Simulation summary

hydroxylated wurtzite ZnO(0001) (5.6 bridging OH/nm²), surface Zn atom (bonded to 3 O, and to Cl of the adsorbate; 1.3 Å below the adsorbate-free surface's top heavy atom) beside reacted SiH2Cl2 (split into ClH2Si (on O) and Cl (on Zn)), coverage = 0.92/nm2; r²SCAN ΔSCF on r²SCAN+rVV10 geometries (remark: its lab check passed, but had no case like this; the slab has an unscreened polarization field; other products may be lower); final-state (screening) contribution to the Zn 2p3/2 binding energy shift from the substrate line: 0.09 eV